DFT results

When CuSiP2 [I-42d] is calculated with LDA, the density of states within about 0.2 eV of the Fermi level is 0.521 states/eV per atom.

We ran PBEsol on Sr2MgAg [P4mm] and found that its energy of formation is -0.11 eV/atom.